First-principles data

Crystal & Symmetry & Case & Functional & Remark & Calculated band gap [eV] \\
\hline
tetragonal yttrium digermanate & P4$_{3}$2$_{1}$2, No. 96 & - & DFT (PBEsol) & - & 3.92 \\
orthorhombic Cs$_{2}$MgGe & Cmcm, No. 63 & - & DFT (PBEsol) & doubtful: the gap is so narrow that the bands may be crossed or inverted & 0.14 \\
orthorhombic La$_{5}$N$_{4}$As & Immm, No. 71 & - & DFT (PBEsol) & - & 0.00 \\
BeZnGe2As4 & I-42m & - & DFT (PBEsol) & - & 0.00 \\
monoclinic Co$_{5}$B$_{2}$ & C2/c, No. 15 & - & DFT-LDA & - & 0.00 \\
ZnMg5Se4Te2 & P3m1 & - & EV93 & - & 1.43 \\
tetragonal La$_{2}$Hf$_{2}$O$_{5}$Se$_{2}$ & I4/mmm, No. 139 & - & OFR2 & - & 1.99 \\
tetragonal PrTeCl & P4/nmm, No. 129 & - & LC-ωPBE & - & 5.14 \\
monoclinic In$_{2}$SeS & P2/m, No. 10 & - & GW (G₀W₀@r²SCAN) & - & 1.16 \\
Mg4S2SeTe & P3m1 & +2% biaxial strain in the (0001) plane & HSE06@PBE & - & 2.38 \\
RbNaCu2H4 & F-43m & - & HSE06 hybrid DFT & - & 2.58 \\
rhombohedral Sr$_{2}$SiGeH$_{12}$ & R$\bar{3}$m, No. 166 & (0001) biaxial strain, ε = +2.4% & SOGGA & - & 0.65 \\
BaSrZn2 & R3m & - & HSEsol & - & 0.00 \\
orthorhombic BaCaZnBi$_{2}$ & Cmc2$_{1}$, No. 36 & - & HSE06 hybrid DFT & - & 0.43 \\
monoclinic PtSi$_{2}$O$_{4}$ & P2$_{1}$/c, No. 14 & - & r²SCAN+rVV10 & - & 0.98 \\
triclinic C$_{16}$H$_{22}$O$_{8}$ & P$\bar{1}$, No. 2 & at a pressure of 3 GPa & DD-r²SCANH & - & 5.30 \\